Simulation summary

Hf2ZrV2Se10 (C2/m); r2SCAN+D3(BJ); magnetization M 0.2 μB per atom
Zr5FeSb3 (P63/mcm), nickel incorporated on the iron sublattice (NiFe), 1/4 substitution; PBEsol+DMFT; largest local d moment surviving at long times in the paramagnet 0.764 μ_B; maximum instantaneous local moment of a d shell 1.900 μ_B